DFT results

Crystal	Theory	Result
Cl on Se's site beside a vacancy of Se in the same plane in free-standing monolayer 2H-WSe2	dielectric-dependent range-separated hybrid r2SCAN	stable charge state at midgap Fermi level 0.00 e; stable charge state, max. 1 e; most negative stable charge state -1 e
Re-on-Mo substitutional defect in suspended monolayer 2H-MoS$_{2}$ subjected to 2% equibiaxial tension	rev-vdW-DF2	stable charge state at midgap Fermi level 1 e